Formula; Space group; Case; Theory; Remark; N(E) within ~0.2 eV of E_F [states/eV per atom]
SnSi4C3Ge2; No. 44; two-dimensional crystal, number of layers: 1; DFT (r2SCAN); doubtful: differences from other cells or methods may come from unequal k-meshes, smearings or other settings; 0.149